DFT results

Crystal; Symmetry; Theory; Fermi-level limit for hole doping, measured upward from the top of the valence band [eV]; n-type dopability limit below the conduction-band minimum (CBM) [eV]
O13Pb4Sb2Sn2; C2221; the study of doping limits (r2SCAN, against HSE06's band edges); 1.65; -0.69
HfPd2S6; R-3m; the study of doping limits (r2SCAN+rVV10, against HSE06's band edges); -0.74; -0.31